{"formula": "IrLu6Te2", "sg": "P-62m", "xc": "r2SCAN meta-GGA", "density of states within about 0.4 eV of the Fermi level [states/eV per atom]": 0.792, "highest zone-centre vibration of the computed cell [cm⁻¹]": 138.2}
{"formula": "A15 Mo3Si", "sg": "Pm-3n", "case": "Sr substituting for Mo, 1 in 24", "xc": "r2SCAN+D3(BJ)-ATM+SOC", "density of states within about 0.4 eV of the Fermi level [states/eV per atom]": 0.481}
{"formula": "GaAl3N2As2", "sg": "Pm", "case": "neutral Al-on-Ga antisite, 32-atom cell", "xc": "HISS+SOC", "density of states within about 0.4 eV of the Fermi level [states/eV per atom]": 0.003}
{"formula": "LaPt4CuGa2", "sg": "R-3m", "case": "Si substituting for Ga, 1 in 8", "xc": "MS-PBEl", "density of states within about 0.4 eV of the Fermi level [states/eV per atom]": 0.391}
{"formula": "PtCo3", "sg": "I4/mmm", "xc": "DFT (PBEsol)", "remark": "doubtful: it relaxed to a cell whose proportions differ from the given one's by over 8%", "density of states within about 0.4 eV of the Fermi level [states/eV per atom]": 1.153, "spin polarisation near the Fermi level [%]": -57.02, "largest spin moment on one atom [μB]": 1.775}
{"formula": "Ga9Zn3Sr", "sg": "P-1", "case": "neutral interstitial hydrogen atom, supercell of 26 atoms", "xc": "r2SCAN+SOC", "density of states within about 0.4 eV of the Fermi level [states/eV per atom]": 0.303}
{"formula": "Sn3PdBa2", "sg": "Fmmm", "case": "neutral barium vacancy (next to 4 Pd and 8 Sn), supercell of 24 atoms", "xc": "SCAN", "density of states within about 0.4 eV of the Fermi level [states/eV per atom]": 0.545}
{"formula": "In2CrSe4", "sg": "Imma", "case": "neutral indium on the chromium site, supercell of 28 atoms", "xc": "r2SCAN+rVV10", "density of states within about 0.4 eV of the Fermi level [states/eV per atom]": 0.312, "spin polarisation near the Fermi level [%]": 29.98, "net spin moment of the cell [μB]": 11.41, "largest spin moment on one atom [μB]": 3.602}
{"formula": "Hf3Ru2Ir", "sg": "P4/mmm", "case": "neutral Ru-on-Ir antisite, 24-atom cell", "xc": "BLYP", "density of states within about 0.4 eV of the Fermi level [states/eV per atom]": 0.556}
{"formula": "Cu7LaO12", "sg": "Im-3", "case": "substitutional platinum impurity at the copper site (6-fold site), 1 out of 14", "xc": "r2SCAN+rVV10+SOC", "density of states within about 0.4 eV of the Fermi level [states/eV per atom]": 0.421}
{"formula": "CuGe2P3", "sg": "Imm2", "case": "neutral Cu vacancy, 30-atom cell", "xc": "BEEF-vdW", "density of states within about 0.4 eV of the Fermi level [states/eV per atom]": 0.132}
{"formula": "Mo2LaSi2C", "sg": "P4/mmm", "case": "substitutional tin impurity at the silicon site, 1 out of 8", "xc": "LDA (VWN)", "density of states within about 0.4 eV of the Fermi level [states/eV per atom]": 0.550}